First-principles data

Calculations on Tl₂NaKI₄ in P2/m with G0W0+BSE yield a refractive index at 589 nm including excitonic effects of 2.198.
With PBEsol, we obtain for CrWHf₄ in P4/mmm a mean density of states in a window of roughly ±0.2 eV centred on EF of 1.488 states/eV per atom, a spin polarization near the Fermi level of -9.81 %, a modulus of rigidity (Hill average) of 41.49 GPa, an E_Hill of 112.5 GPa, an elastic tensor component C11 of 211.9 GPa and an elastic tensor component C12 of 99.48 GPa.
Calculations on SnZn₃Mg₃O₈ in C2/m with PBEsol yield a Debye temperature (elastic) of 558.2 K.
In experiments on unstrained CdTe (zincblende, F-43m), the band gap is 1.49 eV (298 K, direct). Calculations on zinc-blende CdTe in F-43m (+0.75% shear strain between [110] and [001]) with sX-LDA yield a computed Eg^dir of 1.160 eV.